We ran r²SCAN on CrNi<sub>3</sub> (#47) (remark: doubtful) and found that its Hill shear modulus is 95.29 GPa, its Hill-averaged Young's modulus is 241.9 GPa, its Poisson's ratio (Voigt–Reuss–Hill average) is 0.269, its longitudinal sound velocity v<sub>l</sub> (polycrystalline) is 5.932 km s⁻¹, its polycrystalline transverse sound velocity is 3.334 km s⁻¹ and its Debye characteristic temperature from elastic data is 495.9 K.
When Pd6Ag2B (Fm-3m) is calculated with MACE-MPA-0 (machine-learned potential), the Hill shear modulus is 43.33 GPa, the Hill-averaged Young's modulus is 116.7 GPa, the elastic modulus C<sub>11</sub> is 167.7 GPa, the elastic modulus C<sub>12</sub> is 105.8 GPa, the elastic modulus C<sub>44</sub> is 54.35 GPa and the Poisson's ratio (Voigt–Reuss–Hill average) is 0.346.